crystal  system  theory  remark  e²qQ/h of ⁴⁷Ti [MHz]
rutile (titanium(IV) oxide)  titanium-site silver, charge 0, spin 1/2, about D2h symmetry, nucleus: Ti with 6 O at 1.90 to 2.01 Å, 3.6 Å from the atom with the most spin, mean of 4 alike  DD-PBE0 on HSE06 geometries  not checked against measurements; this charge is never the stable one  -24.6